When Tl3Pb (Pm-3m, cubic) is calculated with PBEsol, the constant-volume pressure rise per kelvin at 300 K from DFT-PBEsol is 3.31 MPa/K and the adiabatic dT/dP at T = 300 K (DFT-PBEsol) is 16.8 K/GPa. We ran r²SCAN+rVV10 on PtPb4 (P4/nbm, tetragonal) and found that its net transport spin polarization along the majority-spin direction is 0.0 %, its RMS Fermi velocity vF,rms is 6.96 10⁵ m/s, its lowest plasma frequency ωp along any direction is 4.73 eV, its ρλ product is 15.8 10⁻¹⁶ Ω m², its best-axis ρλ product is 14.6 10⁻¹⁶ Ω m² and its product of bulk resistivity and mean free path along the least favourable axis is 16.5 10⁻¹⁶ Ω m².